According to r2SCAN, an ordered alloy formed by replacing 1 out of every 16 Mo atoms with Te in Mo [No. 229] (Mo$_{15}$Te (Pm-3m), neutral cell, [100] uniaxial tension with lateral and shear stresses relaxed) has a volume strain ε$_V$ in tension at ε = 1% of 0.4 %, a volume strain ε$_V$ in tension at ε = 2.5% of 1.0 %, a volume strain ε$_V$ in tension at ε = 5% of 2.0 %, a volume strain ε$_V$ in tension at ε = 7.5% of 3.0 %, a volume strain ε$_V$ in tension at ε = 10% of 3.8 % and a volume strain ε$_V$ in tension at ε = 12.5% of 4.4 %.

At the r2SCAN level, Be1 Se1 [No. 216] (stretched along [100], otherwise unconstrained) (remark: past the first instability in r2SCAN) shows a volume strain ε$_V$ in tension at ε = 30% of 20.3 %, a volume strain ε$_V$ in tension at ε = 32.5% of 22.6 %, a volume strain ε$_V$ in tension at ε = 35% of 25.0 %, a volume strain ε$_V$ in tension at ε = 37.5% of 27.6 %, a volume strain ε$_V$ in tension at ε = 40% of 30.2 % and a volume strain ε$_V$ in tension at ε = 42.5% of 32.9 %.

According to r2SCAN, Al3 Sc1 [No. 221] (L12 structure, shear along [11$\bar{2}$] on (111) at a constant negative pressure of −2 GPa, other stresses relaxed, stress and strain taken relative to the hydrostatic state) has a change in volume when sheared to 17.5% strain of 2.1 %, a change in volume when sheared to 21% strain of 2.7 %, a change in volume when sheared to 22.8% strain of 3.0 % and a change in volume when sheared to 24.5% strain of 3.3 %.

At the r2SCAN level, Al3 Ta1 [No. 139] (D0_22, constant P = 8 GPa, tension ∥ [100], other stress components relaxed, stress and strain relative to the hydrostatically compressed cell) shows a volume strain ε$_V$ in tension at ε = 1% of 0.5 %, a volume strain ε$_V$ in tension at ε = 2.5% of 1.3 %, a volume strain ε$_V$ in tension at ε = 5% of 2.6 %, a volume strain ε$_V$ in tension at ε = 7.5% of 4.0 %, a volume strain ε$_V$ in tension at ε = 10% of 5.4 % and a volume strain ε$_V$ in tension at ε = 12.5% of 6.6 %.

At the PBEsol level, Co [P63/mmc] (under a constant hydrostatic tension of 2 GPa, in tension along [0001], other stresses relaxed, stress and strain counted from the hydrostatic state) shows a volume strain ε$_V$ in tension at ε = 1% of 0.6 %, a volume strain ε$_V$ in tension at ε = 2.5% of 1.5 %, a volume strain ε$_V$ in tension at ε = 5% of 3.1 %, a volume strain ε$_V$ in tension at ε = 7.5% of 4.8 % and a volume strain ε$_V$ in tension at ε = 10% of 6.5 %.

According to r2SCAN, NbN [Fm-3m] (under a constant hydrostatic pressure of 4 GPa, in tension along [100], other stresses relaxed, stress and strain counted from the hydrostatic state) (remark: in r2SCAN the structure is unstable, or nearly so, even before it's strained) has a volume strain ε$_V$ in tension at ε = 1% of 0.7 %, a volume strain ε$_V$ in tension at ε = 2.5% of 1.7 %, a volume strain ε$_V$ in tension at ε = 5% of 3.2 %, a volume strain ε$_V$ in tension at ε = 7.5% of 4.8 %, a volume strain ε$_V$ in tension at ε = 10% of 6.4 % and a volume strain ε$_V$ in tension at ε = 12.5% of 7.9 %.